At the r2SCAN+D4 level, C₄HN₅ in P2₁/c shows a lowest optical vibration at Γ of 45 cm⁻¹ and a highest vibration at Γ, with the longitudinal shift of 3446 cm⁻¹.